Calculated properties

VMoS2Se2 (#160) (-0.8% equibiaxial strain in (0001)) was studied in r2SCAN+D3(BJ), where its lattice parameter a equals 3.217 angstrom, its unit-cell parameter c equals 37.53 angstrom, its density equals 5.465 g cm⁻³, its average nearest-neighbor distance ⟨dNN⟩ equals 2.413 angstrom, its min. S–1NN distance equals 2.341 angstrom and its longest S–X distance (X = first-shell neighbor) equals 2.400 angstrom.
Ti2Cu7 (#12) was studied in PBEsol, where its volume per atom equals 13 Å^3/atom.
Within HSE06+D3(BJ), Ga4S2Se3Te (#6) is found to have a calculated energy gap of 0.0 eV.
Tl2PdF3Cl (#38) was studied in r²SCAN, where its conduction-band effective mass equals 1.11 m₀.